Calculated properties

| Compound | Space group | System | Method | Remark | Result |
|---|---|---|---|---|---|
| amorphous oxide with a metal composition of In:Ga:Zn = 1:3:2 | - | O atom (bonded to 3 Ga; 3.81 Å from the defect) at an O vacancy (charge +2; the missing O was bonded to 1 Ga and 2 Zn; nearest metals Zn at 2.4 Å, Zn at 2.6 Å, Ga at 2.8 Å, Ga at 3.4 Å and Ga at 3.4 Å) | DFT (r2SCAN) | such values missed their lab check; a learned potential made the glass | nuclear quadrupole coupling constant C_Q of ¹⁷O 5.66 MHz; quadrupole asymmetry parameter η 0.41 |
| ordered InAs0.25P0.75 | P-43m | F_P center, ordered phase of the alloy | r²SCAN+rVV10 | - | dNN(F–In) at q = +2 2.25 Å; off-center displacement of F (charge state +2) 0.67 Å; dNN(F–In) at q = 0 2.21 Å; off-center displacement of F (charge state 0) 1.13 Å |
| otherwise H-covered Si(001)-2×1 with rebonded SB steps | - | reaction GeH3C4H9(g) → GeH2C4H9* + H* (dissociative adsorption) at two neighbouring rebonded atoms at a step's foot (bare Si and bare Si), 4.73 nm² cell | HSE06-D3(BJ)//r²SCAN+rVV10 | r2SCAN+rVV10 missed its lab check on barriers; the saddle may be that of another motion | activation energy from the adsorbed state 0.19 eV; energy of the transition state above the separated reactants -0.59 eV; activation energy for the back reaction 2.42 eV; overall energy barrier (largest rise from any state to a later one) 0.19 eV |
| isolated neutral As–Ir atom pair | - | lowest potential curve found, separated-atom asymptote set to zero | scalar-relativistic ωB97M-V | not checked against measurements; lacks spin-orbit coupling, which matters here | two-body interaction energy at 1.6 Å separation 6.536 eV; two-body interaction energy at 1.8 Å separation -0.859 eV; two-body interaction energy at 2 Å separation -2.905 eV |
| transition state of the gas-phase oxygen transfer MoCp2 + N2O → MoOCp2 + N2 | - | triplet PES | ωB97X-D3(BJ) | - | length of the N-O bond being cleaved 1.49 Å; Mayer bond order for the N-O bond being cleaved 0.80; interatomic distance R(Mo-O) of the incipient bond 2.05 Å; Mayer bond order of the incipient Mo···O bond 0.67 |
| amorphous In-Zn mixed oxide with a molar In-to-Zn ratio of 1:2 | - | In atom (bonded to 5 O at 2.04 to 2.26 Å), sample 1, generated by quenching, no defect introduced | HSE06 on r²SCAN geometries | such values missed their lab check, which had only other elements; a learned potential made the glass | ¹¹⁵In NQCC (C_Q) -251 MHz |
| gallium arsenide | - | Ga_As center, charge -1, spin 1/2, about C3v symmetry, nucleus: As with 4 Ga at 2.45 to 2.46 Å, 4.1 Å from the atom with the most spin, mean of 3 alike | hybrid DFT (HSE06) | the isotropic part lacks core polarization; in a test radical the isotropic part was over 25% off the all-electron value | smallest-magnitude principal value of the ⁷⁵As hyperfine tensor 19.1 MHz; intermediate-magnitude principal value of the ⁷⁵As hyperfine tensor 22.1 MHz; ⁷⁵As hyperfine principal component Azz (largest in magnitude) 70.8 MHz |
| zinc blende Al0.75Sc0.25N doped with 8.33% B on the cation sites | - | fully relaxed, single Al32Sc12B4N48 SQS | r²SCAN+rVV10 | - | effective CN of N 3.3; mean bond distance of N to its bonded neighbours 1.849 Å |
| gas-phase reaction LaCl3(OMe2) → LaCl3 + Me2O | - | - | ωB97M-V//PBE0-D3(BJ) | not checked against measurements | bond strength as the dissociation enthalpy at T = 298 K 113.8 kJ mol⁻¹; ΔG (298 K, 1 bar) 71 kJ mol⁻¹; ΔG (500 K, 1 bar) 39 kJ mol⁻¹; ΔG (700 K, 1 bar) 7 kJ mol⁻¹ |
| gas-phase reaction ZrCp(NMe2)3 → ZrCpH(NMe2)2 + MeN=CH2 | - | - | transition-state theory on ωB97M-V//PBE0-D3(BJ) | not checked against measurements | log10 of the high-pressure-limit rate constant in s⁻¹ at 200 °C -7.9; log10 of the high-pressure-limit rate constant in s⁻¹ at 300 °C -4.2; log10 of the high-pressure-limit rate constant in s⁻¹ at 400 °C -1.7 |
| gaseous InCpCl2 | - | name: dichloro(cyclopentadienyl)indium | ωB97M-V//ωB97X-D3(BJ) | not checked against measurements | VIE 9.09 eV; adiabatic ionization potential with rearrangement of the cation 8.42 eV; E(neutral) − E(anion) with both at the neutral equilibrium geometry 0.45 eV; adiabatic electron affinity (anion optimises to a rearranged structure) 1.97 eV; vertical detachment energy of the isomerized anion 3.33 eV |
| [AsO2(HO2)(OH)]⁻ + H2O2 = [AsO2(HO2)2]⁻ + H2O (aqueous) | - | ligand, in any protonation state: peroxide | ωB97M-V/SMD//B3LYP-D4 with 12 explicit outer waters | not checked against measurements, and ωB97M-V/SMD's mean absolute error on binding constants is 1.8 log units | common logarithm of the reaction equilibrium constant at 25 °C -2.2; standard reaction Gibbs energy at 25 °C 12.7 kJ mol⁻¹ |
| zinc-blende-type Al0.67Sc0.33N alloyed with Hf, with cation-site fractions of 12.5% Hf and 4.17% compensating vacancies | - | fully relaxed, single Al24Sc16Hf6N48 SQS | r²SCAN+rVV10 | not checked against measurements | ΔE relative to wurtzite 195.6 meV per formula unit |
| Mo | Im-3m | solute W on the (110) surface, unreconstructed, with the step along [1-11], on the vicinal (5 4 -1) surface with terraces 11.5 Å wide, one W per 8.1 Å of step | DFT (PBEsol) | not checked against measurements | terrace-to-step segregation energy (lowest-energy site on each, positive for enrichment at steps) 0.12 eV; shift in step-edge energy per unit length for terrace-to-step transfer of tungsten -15 meV/Å; log₁₀(θ_step/θ_terrace) for the most favorable step and terrace sites in the dilute Boltzmann limit at 25 °C 2.0; log₁₀(θ_step/θ_terrace) for the most favorable step and terrace sites in the dilute Boltzmann limit at 200 °C 1.3; log₁₀(θ_step/θ_terrace) for the most favorable step and terrace sites in the dilute Boltzmann limit at 400 °C 0.9 |
| ClO⁻-mediated Ge–Ge bond oxidation of the Ge model cluster Ge(GeH3)(OH)2–GeH3 in water | - | reactants plus 3 explicit H2O, etchant conc. 1 M, multistep oxidative route | PBE0-D3(BJ)/SMD//B3LYP-D4 | this method missed its lab check; ωB97M-V's barriers for Ge and SiGe are far above those from measured etch rates | Gibbs free energy barrier at 25 °C (largest rise from the reactants or any preceding minimum) 71.4 kJ mol⁻¹; log10 k (Eyring, per bond, k in s⁻¹, 25 °C, 1 M etchant) 0.3 |
| amorphous In-Ga-Zn oxide (In:Ga:Zn = 5:1:3) | - | O atom (bonded to 4 In; 3.39 Å from the defect) at interstitial H (charge +1; as a hydroxyl; nearest metals Zn at 2.4 Å, In at 2.7 Å, Ga at 2.8 Å, In at 2.8 Å and Zn at 3.0 Å) | LAK on r²SCAN geometries | such values missed their lab check; a learned potential made the glass; the sign means little, as η is near 1 | nuclear quadrupole coupling constant C_Q of ¹⁷O -2.44 MHz |
| Ru segregated at the fcc Rh Σ5 (210)[001] symmetric tilt GB | - | sitting substitutionally on Rh positions, solute excess counted as 6.19 solute atoms per nm² | LAK + Landauer transport | the same calculation in r2SCAN missed its lab check on pure metals' clean boundaries; may not be converged | additional specific resistance due to the solute 0.128 fΩ m²; AR 0.430 fΩ m²; mean reflection coefficient for electrons 50.5 %; Landauer G/A 1.175 ×10¹⁵ S/m² |
| monoclinic HfO2 | P21/c | Sc on Hf's site next to interstitial H, net spin 1 μB at charge -1 and 0 μB at charge -2 | DD-r²SCAN | one charge is never the lowest (negative U); the pair isn't bound at some charges; one vibration describes it poorly; the carrier changes its orbital on the way; such barriers missed their lab check, and real ones can be far lower | Marcus electron-capture barrier, q = -1 0.03 eV |
| bare hexagonal La2O3(0001) | - | reaction La* + 3 CH3OH(g) → La vacancy holding 3 H + La(OCH3)3(g) at a top La atom (originally bonded to 6 O), 1.20 nm² cell | RPBE//r²SCAN+rVV10 | r2SCAN+rVV10 missed its lab check on which materials etch | overall reaction energy per removed atom 0.03 eV |
| (41-52) twin in TaN (WC prototype) | - | - | DFT (r2SCAN) | not checked against measurements; a lower structure may exist | work of separation per unit area 3.42 J m⁻² |
| F at the coincidence-lattice interface between Rh(111) and Si-terminated 3C-SiC(111) | - | Γ = 1/0.75 atoms/nm², 4:3 interface supercell, twisted by 30°, SiC lattice strained 0.7% and 0.7% | DFT (PBEsol) | the same calculation in r2SCAN missed its lab check; an idealized interface, with no sites tried inside the SiC; the conductor would break within itself first | Rice-Wang change in work of separation per solute atom, solute on the Rh fracture surface (negative if embrittling) -1.83 eV |
| perovskite-type CaTiO3 co-doped on the Ti sublattice with 1 Al and 1 Nb per 8 formula units | - | space group P-1, lowest-energy configuration sampled, fully relaxed at zero pressure | r²SCAN+rVV10 | not checked against measurements | average Ca–ligand bond length 2.472 Å; minimum first-shell bond length R_min of Ca 2.323 Å; effective coordination number (ECN) of calcium 7.8; maximum calcium offset with respect to its site in the ideal structure 0.30 Å; average Ti–ligand bond length 1.952 Å; minimum first-shell bond length R_min of Ti 1.934 Å |
| process SiCl(OH)(g) + e⁻ → Si(OH)(g) + Cl⁺(g) + 2e⁻ | - | - | CCSD(T)//ωB97X-D3(BJ) | not checked against measurements | thermodynamic energy threshold E_thr at 0 K 17.51 eV |
| Ta36Al24N40 as a non-crystalline solid | - | prepared by the melt-quenching technique | LDA on PBEsol geometries | a learned potential made the glass | total DOS per atom at the Fermi energy 0.33 states/(eV atom) |